Crystal	System	Method	Remark	Result
Ta(HN(CH3)2)(N(CH3)2)N adsorbed on N-terminated ε-TaN(10-11)	-	r2SCAN+rVV10//rev-vdW-DF2	the same calculation in rev-vdW-DF2 missed its lab check	formation energy (against Ta(s), CH4(g), NH3(g) and H2(g)) -0.31 eV
CH3C(N)NC(CH2)CH2O on Cu(111)	-	r2SCAN+rVV10//rev-vdW-DF2	the same calculation in rev-vdW-DF2 missed its lab check	formation energy (against CH4(g), H2O(g), NH3(g) and H2(g)) 7.30 eV
an O vacancy near the interface of amorphous Al2O3 on amorphous InGa3Zn2O8	1.6 Å into the amorphous InGa3Zn2O8 from interface 2, at a site bonded to 1 Ga + 2 Zn, Fermi level at the VBM of amorphous InGa3Zn2O8, against O2 molecules	HSE	one site in one model; not checked against measurements	formation energy (charge +1) 0.96 eV; formation energy (charge 0) 3.54 eV
CHCHCHCHCH on Ni-terminated δ-Ni2Si(100), indexed with b < a < c	-	r2SCAN+rVV10//rev-vdW-DF2	the same calculation in rev-vdW-DF2 missed its lab check	formation energy (against CH4(g) and H2(g)) 5.98 eV
interstitial Cl in amorphous In-Ga-Zn oxide (In:Ga:Zn = 1:2:1)	at a site where it rests at charge -1 as a chloride ion, with Cl bonded to Zn at 2.31 Å, In at 2.96 Å, In at 2.99 Å, Fermi level at the conduction band minimum, against ½Cl2	HISS	a learned potential made the glass; not checked against measurements; one site in one model	formation energy (charge -1) -2.06 eV
B2(ads) on RuAl(100) with Al termination	-	r2SCAN+rVV10//rev-vdW-DF2	the same calculation in rev-vdW-DF2 missed its lab check	formation energy (against BH3(g) and H2(g)) 0.14 eV
V_O containing one H in amorphous In_2Ga_3Zn_1O_x	mean over sites, Fermi level at the conduction band minimum, against ½O2 and ½H2	HISS	a learned potential made the glass; not checked against measurements; some of its traps are shallow in r2SCAN, and may ionise in a larger cell	formation energy (charge -1) 4.48 eV
CH3N(C)CH adsorbed on Ni(111)	-	RPBE//rev-vdW-DF2	the same calculation in rev-vdW-DF2 missed its lab check	formation energy (against CH4(g), NH3(g) and H2(g)) 5.52 eV